At the DFT (LDA) level, brannerite-type zinc metavanadate shows a heat of formation of -2.5 eV/atom.
At the SevenNet-0 (machine-learned potential) level, Fe2CoB2 (Immm) (at 10 GPa) shows a V/N of 8 Å³/atom.